First-principles data

compound, symmetry, system, functional, result
NbZrTi2N4, P4/mmm, on the lattice of HfZrTi2N4, PBE, density of states within about 0.2 eV of the Fermi level 0.420 states/eV per atom
lead zinc telluride Pb2ZnTe3, #164, -, PBEsol, density of states within about 0.2 eV of the Fermi level 0.088 states/eV per atom; shear modulus (Hill average) 15.22 GPa; Young's modulus (Hill average) 41.40 GPa; elastic constant C11 63.55 GPa; elastic constant C12 40.95 GPa; elastic constant C13 40.63 GPa
W-V compound WV2, #227, -, PBEsol, density of states within about 0.2 eV of the Fermi level 0.538 states/eV per atom; shear modulus (Hill average) 100.4 GPa; Young's modulus (Hill average) 265.7 GPa; elastic constant C11 393.4 GPa; elastic constant C12 179.4 GPa; elastic constant C44 96.22 GPa
Ti-Ag compound Ti2Ag, #139, "+3% biaxial strain in the (001) plane, other dimensions held", PBEsol, "density of states within about 0.2 eV of the Fermi level 0.648 states/eV per atom; mean Fermi velocity 3.393 10⁵ m/s; Drude plasma energy (mean over directions) 3.734 eV; Drude plasma energy (in the basal plane) 3.426 eV; Drude plasma energy (along c) 4.282 eV; resistivity times mean free path, ρλ (mean over directions) 15.07 10⁻¹⁶ Ω m²"
anti-CdI2-type silver oxide, -, on the lattice of Ag2F, PBE, density of states within about 0.2 eV of the Fermi level 0.866 states/eV per atom; mean Fermi velocity 2.380 10⁵ m/s
hcp Ru, P63/mmc, -, LDA, density of states within about 0.2 eV of the Fermi level 0.742 states/eV per atom; mean Fermi velocity 7.227 10⁵ m/s
cubic titanium hydride, -, at 4.5 GPa, PBE, density of states within about 0.2 eV of the Fermi level 0.567 states/eV per atom; mean Fermi velocity 1.932 10⁵ m/s
CMgNi3, #221, "-3% biaxial strain in the (001) plane, other dimensions held", LDA, "density of states within about 0.2 eV of the Fermi level 0.812 states/eV per atom; energy relative to the unstrained cell 32.65 meV/atom; mean in-plane stress, positive in tension -17.91 GPa"